Computed values

We ran r2SCAN meta-GGA on Pb2ZrO4 (I4/mmm) and found that its electron band mass is 0.41 m₀.

When YHCl2 (P63/mmc, No. 194) (+1% uniaxial strain along [1-100]) is calculated with r2SCAN+D3(BJ), the electron band mass is 1.66 m₀.